Calculated properties

We ran r2SCAN meta-GGA on K<sub>3</sub>NiO<sub>2</sub> (I4/mmm) and found that its magnetic moment per atom is 0.00 μB per atom.